First-principles data

compound & system & method & remark & energy of the transition state relative to the neutral dangling bond alone, H2 in the gas and a hole at the valence edge of Si0.5Ge0.5 [eV] & energy of the final state relative to the neutral dangling bond alone, H2 in the gas and a hole at the valence edge of Si0.5Ge0.5 [eV] \\
\hline
threefold-coordinated Ge with two Si and one Ge neighbours and an unpaired dangling bond, near SiO$_{2}$ on relaxed Si$_{0.5}$Ge$_{0.5}$(001) & 0.5 Å into the Si0.5Ge0.5 from interface 2, total charge +1, reaction: Ge-H + H in a bond of the channel → bare Ge + H2 & r2SCAN meta-GGA & one path at one site in one model; the same calculation in HSE06 missed its lab check & 1.24 & 0.67 \\